DFT results

crystal	space group	system	functional	result
Hg15Ni13O28	P-3	-	r2SCAN	E_form -0.74 eV/atom
ScFe₄B	P6/mmm	-	r2SCAN	maximum local magnetic moment 2.77 Bohr magnetons; saturation magnetic polarisation Js 1.30 T; absolute spin polarisation at the Fermi level 10 %; energetic preference for ferromagnetism over the lowest-lying alternative ordering 32 meV per magnetic atom
CaAg₂F₈	P4/mcc	(112) face	r2SCAN	surface formation energy 0.36 J/m2
Ba₃Y₂P₄	R-3	-	r2SCAN	volumetric mass density 3.86 g/cm3; energy relative to the most stable decomposition products 149 meV/atom; cohesion energy 4.47 eV/atom; Fermi-level density of states 0.19 per eV per atom
MoSbS4	P-1	-	r²SCAN+rVV10	mean atomic volume 22.5 Å3/atom
LaSc₂Ge₃	Cmcm	-	r2SCAN	magnetic moment 0.00 Bohr magnetons per atom
Cs₄VS₅	C2/m	start: HSE06	G0W0 from HSE06	smallest direct quasiparticle gap from G0W0 on top of HSE06 3.38 eV; G0W0 offset of the lowest direct gap above the band gap (HSE06 starting point) 0.02 eV
SbSiTe₄	P-1	-	r²SCAN+rVV10	E_form -0.04 eV/atom